Calculations on Ru diffusing by the vacancy mechanism in Mo3 Si1 (Pm-3n) (substituting for Mo, as a complex with a vacant Mo site) with r²SCAN yield a QTAIM charge of Ru in the ground-state configuration of -0.48 e, a local magnetic moment on Ru in the most stable configuration of 0 μ_B, a relaxation volume in the lowest-energy state of -7.9 Å3, a shortest Ru-Mo distance in the lowest-energy state of 2.53 Å and a shortest Ru-Si distance in the lowest-energy state of 2.57 Å.
Calculations on a surface Ru atom (bonded to O and 9 Ru, and to Zn of the adsorbate; 1.1 Å below the adsorbate-free surface's top heavy atom; one of 2 alike) beside reacted ZnEt2 (split into C2H5Zn (on Ru) and C2H5 (on Ru)) on Ru(0001) with a quarter monolayer of atomic oxygen adsorbed at hcp hollows in a (2×2) arrangement (adsorbate coverage of 0.57 per nm²) with r2SCAN on r2SCAN+rVV10 geometries (remark: other products may be lower) yield a Ru Bader charge (ground state) of 0.13 e, a net Bader charge of the core-ionized ruthenium atom, core-hole charge included of -0.17 e and an initial-state ΔBE(Ru 3d5/2) range across like atoms (max − min) of 0.06 eV.
Calculations on a Ru atom (bonded to 7 C) of intact adsorbed tricarbonyl(1,3-cyclohexadiene)ruthenium on hydroxylated monoclinic ZrO2(-111) surface (4.5 bridging OH/nm²) (adsorbate coverage of 0.75 per nm²) with r2SCAN on r2SCAN+rVV10 geometries yield a Ru Bader charge (ground state) of 0.72 e, a net Bader charge of the core-ionized ruthenium atom, core-hole charge included of 0.34 e and a Bader electron gain ΔN of the adsorbate in response to core ionization (overestimates the transferred charge) of 0.08.
Calculations on a Ru atom (in a molecule with no bond to the surface; bonded to 7 C) of intact adsorbed tricarbonyl(1,3-cyclohexadiene)ruthenium on hydroxylated α-Al2O3(0001), with 15.3 bridging OH per nm² (coverage 0.73 per nm²) with r2SCAN on r2SCAN+rVV10 geometries yield a Ru Bader charge (ground state) of 0.71 e, a net Bader charge of the core-ionized ruthenium atom, core-hole charge included of 0.34 e and a Bader electron gain ΔN of the adsorbate in response to core ionization (overestimates the transferred charge) of 0.06.